## AgCuZnGeTe4 [I-4], +1.5% equibiaxial strain in (001), other strain components zero
PBEsol results
lowest ω_opt(Γ) (< 0 if imaginary): 43.64 cm⁻¹